Crystal  Case  Functional  Remark  Result
dissociation of adsorbed CH3OH into adsorbed CH3O and H on CH2CHCH2-precovered Ir(211) (1.8 CH2CHCH2 per nm²)  supercell area of 1.09 nm²  r²SCAN+rVV10//rev-vdW-DF2  the same calculation in rev-vdW-DF2 missed its lab check on clean surfaces' barriers  forward barrier Ea,fwd, referenced to the adsorbed reactant 0.49 eV; reverse barrier referenced to the products adsorbed separately 1.36 eV; transition-state destabilisation relative to the clean surface, both energies referenced to the gas (positive = less stable) 0.09 eV
the reaction CH3CH2I* → C2H5* + I* on Ru(0001) precovered with 1.9 (Cp) per nm²  1.59 nm² cell  RPBE//rev-vdW-DF2  further bonds break past the saddle  forward barrier Ea,fwd, referenced to the adsorbed reactant 0.15 eV; reverse barrier referenced to the products adsorbed separately 1.28 eV
the reaction Mo(acac)2* → Mo(acac)* + acac* on Mo(111)  acac: acetylacetonate  r²SCAN+rVV10//rev-vdW-DF2  the same calculation in rev-vdW-DF2 missed its lab check; an earlier saddle may be higher  forward barrier Ea,fwd, referenced to the adsorbed reactant 0.22 eV
SiH2Cl2* dissociation to SiH2Cl* + Cl* on the (111) face of Si-terminated CoSi2 carrying 0.7 diisopropyl-diazabutadiene per nm²  1.49 nm² cell, iPr-dad: 1,4-diisopropyl-1,4-diazabutadiene  rev-vdW-DF2  this method missed its lab check on clean surfaces' barriers  forward barrier Ea,fwd, referenced to the adsorbed reactant 0.58 eV; reverse barrier referenced to the products adsorbed separately 1.47 eV; transition-state energy relative to the gas-phase reactant 0.14 eV
dissociation of adsorbed SiHCl into adsorbed SiCl and H on Co/Si-terminated CoSi(100) at a preadsorbed Si coverage of 13.7 nm⁻²  supercell area of 1.17 nm²  optB88-vdW//rev-vdW-DF2  the same calculation in rev-vdW-DF2 missed its lab check on clean surfaces' barriers; the surface itself rearranges  forward barrier Ea,fwd, referenced to the adsorbed reactant 0.54 eV; reverse barrier referenced to the products adsorbed separately 1.07 eV; transition-state destabilisation relative to the clean surface, both energies referenced to the gas (positive = less stable) 0.66 eV
reaction Rh(CH2CHCHCH2)(Cp)* → Rh(Cp)* + CH2CHCHCH2* on Rh(111) precovered with 10.2 O per nm²  supercell area of 1.57 nm²  rev-vdW-DF2  this method missed its lab check on clean surfaces' barriers; an adsorbate's ring lies on the surface, and has nearly left its metal; DFT didn't follow the whole path  forward barrier Ea,fwd, referenced to the adsorbed reactant 1.12 eV
dissociation of adsorbed SiHCH3 into SiCH3* and H* on Si-terminated Mo5Si3(110)  -  r²SCAN+rVV10//rev-vdW-DF2  the same calculation in rev-vdW-DF2 missed its lab check  forward barrier Ea,fwd, referenced to the adsorbed reactant 0.26 eV
dissociation of adsorbed CH3N(CH2)NH into adsorbed CH3N(CH)NH and H on Pt(111)  -  optB88-vdW//rev-vdW-DF2  the same calculation in rev-vdW-DF2 missed its lab check  forward barrier Ea,fwd, referenced to the adsorbed reactant 0.63 eV